Calculated properties

compound, symmetry, case, theory, result
ordered KCl0.5Br0.5, R-3m, "(11-20) face, t_film = 8.8 Å", DFT (PBE), surface energy 0.24 J m-2
RbLiSe, P4/nmm, "Pt substituting for Li, 1 in 8", r2SCAN meta-GGA, lattice parameter a 4.614 Å; c-axis length 7.470 Å; ⟨d⟩ from the doped site to its 4 NNs 2.676 Å; atomic volume change ΔΩ/Ω0 -0.034 %